Simulation summary

compound, symmetry, system, method, remark, isotropic hyperfine constant a of yttrium-89 [MHz], Y-89 axial HFCC b (A∥ = a_iso + 2b) [MHz]
cubic yttrium(III) oxide, Ia-3, "defect pair of yttrium-site calcium and yttrium-site calcium, charge -1, spin 1/2, on the Y site with 6 O at a mean 2.28 Å and the Y site with 6 O at a mean 2.28 Å, about C1 symmetry, nucleus: Y with 6 O at 2.23 to 2.32 Å, 2.32 Å from the atom with the most spin", DD-PBE0 on HSE06 geometries, this charge is never the stable one; the isotropic part lacks core polarization, 7.22, -0.15
baddeleyite-type hafnium dioxide, -, "defect pair of oxygen-site nitrogen and hafnium-site yttrium, charge -1, spin 1/2, on the O site with 4 Hf at a mean 2.20 Å, about C1 symmetry, nucleus: Y with 6 O at 2.14 to 2.32 Å and 1 N at 2.45 Å, part of the defect, 2.45 Å from the atom with the most spin", DD-PBE0 on HSE06 geometries, this charge is never the stable one; the isotropic part lacks core polarization, -16.5, -6.03
α-Al2O3, R-3c, "Y on Al's site next to a vacancy of O, charge +1, spin 1/2, about C1 symmetry, nucleus: Y with 9 O at 2.07 to 3.04 Å, part of the defect, 3.06 Å from the atom with the most spin", r2SCAN on HSE06 geometries, the isotropic part lacks core polarization, -143, -13.1